First-principles data

bare θ-TaN(0001), ending in Ta, Cl atom (in Cl2Mo; bonded to Mo, and to 3 Ta of the surface) of reacted MoCl5 (split into Cl2Mo (on Ta) and 3 × Cl (on Ta)), coverage 1.12 per nm² | r2SCAN ΔSCF on r2SCAN+rVV10 geometries (remark: not checked against measurements; the surface is metastable, as it has a lower form; other products may be lower) | Cl 2p3/2 binding energy shift relative to Cl bonded to H in gas-phase HCl (work function of the adsorbate-free surface added): -1.58 eV | Cl 2p3/2 BE shift, initial-state part (adsorbate-free surface WF added, reference: Cl bonded to H in gas-phase HCl): 2.65 eV | electronic relaxation part of the work-function-corrected chlorine 2p3/2 XPS shift vs. Cl attached to H in HCl vapour (Φ of the adsorbate-free surface added): -4.23 eV
Ta(110) (clean surface), Cl atom (in BCl2; bonded to B) of the adsorbed product of the step BCl3 → BCl2* + Cl*, surface coverage 0.81 nm⁻² | PBEsol ΔSCF on r2SCAN+rVV10 geometries (remark: not checked against measurements; the product may have lower forms) | Cl 2p3/2 binding energy shift relative to Cl bonded to B in gas-phase BCl3 (work function of the adsorbate-free surface added): -2.88 eV
clean Si(100)-p(2×2) with buckled dimers, Cl atom (in Cl3Mo; bonded to Mo) of reacted MoCl5 (split into Cl3Mo (on Si) and 2 × Cl (on Si)), surface coverage 0.85 nm⁻² | PBEsol ΔSCF on r2SCAN+rVV10 geometries (remark: not checked against measurements; other products may be lower) | chemical shift ΔE_b of the chlorine 2p3/2 binding energy relative to chlorine bonded to hydrogen in HCl vapour: -4.39 eV
clean NiAl(110), Cl atom (bonded to Nb) of intact adsorbed NbCl5, surface coverage 1.08 nm⁻² | PBEsol ΔSCF on r2SCAN+rVV10 geometries (remark: not checked against measurements; a charge-transfer final state, so the main line may lie higher) | ΔE_B(Cl 2p3/2) + Φ(adsorbate-free surface), relative to the average over 5 Cl bonded to Nb in gaseous NbCl5: -3.39 eV
fluorinated hexagonal (wurtzite) ZnO(10-10) with a surface F density of 11.9 nm⁻², Cl atom (in ClH2Si; bonded to Si) of reacted SiH2Cl2 (split into ClFH2Si (with F from the slab, with no bond to the surface) and Cl (on Zn)), surface coverage 0.75 nm⁻² | HSE06 ΔSCF on r2SCAN+rVV10 geometries (remark: not checked against measurements; the surface is metastable, as it has a lower form; other products may be lower) | chemical shift ΔE_b of the chlorine 2p3/2 binding energy relative to chlorine bonded to silicon in SiH2Cl2 vapour: -0.14 eV
bare AlN(10-10), Cl atom (in Cl3Si; bonded to Si; Cl-Si 2.02 Å; one of 2 alike) of the adsorbed product of the step Si2Cl6 → SiCl3* + SiCl3* (SiCl3 = trichlorosilyl), coverage 1.08 per nm² | PBEsol ΔSCF on r2SCAN+rVV10 geometries (remark: not checked against measurements; the product may have lower forms) | chemical shift ΔE_b of the chlorine 2p3/2 binding energy relative to chlorine bonded to silicon in Si2Cl6 vapour: -1.32 eV
clean α-Al2O3(1-102) surface, Cl atom (bonded to Al of the surface; accepting an H bond from O) of reacted HCl (split into Cl (on Al) and H (on O)), surface coverage 0.82 nm⁻² | PBEsol ΔSCF on r2SCAN+rVV10 geometries (remark: not checked against measurements; other products may be lower) | chemical shift ΔE_b of the chlorine 2p3/2 binding energy relative to chlorine bonded to hydrogen in HCl vapour: -3.71 eV
trimethylsilylated α-cristobalite SiO2(101) (2.4 OSiMe3/nm², 2.4 OH/nm²), Cl atom (bonded to Mo; accepting an H bond from O; one of 2 alike) of intact adsorbed MoCl5, surface coverage 0.61 nm⁻² | PBEsol ΔSCF on r2SCAN+rVV10 geometries (remark: not checked against measurements; one of several forms of this termination) | chemical shift ΔE_b of the chlorine 2p3/2 binding energy relative to chlorine bonded to hydrogen in HCl vapour: -3.70 eV